An O atom (neighbours Ga at 2.01 Å (which has 5 O), In at 2.06 Å (5 O), Zn at 2.10 Å (4 O), In at 2.19 Å (6 O); 3.85 Å from the defect) at interstitial H (charge -1; as H on metal; nearest metals In at 1.8 Å, Ga at 2.1 Å, Ga at 2.6 Å, Ga at 2.8 Å and Ga at 2.8 Å) in amorphous InGaZnO4 (cooled at 3 K/ps) was studied in HSE06 on r2SCAN geometries (remark: such values missed their lab check; a learned potential made the glass; usually not the lowest form at this charge; includes a lasting rearrangement of the glass), where its quadrupole coupling C_Q of ¹⁷O equals 3.23 MHz and its field-gradient asymmetry η equals 0.49.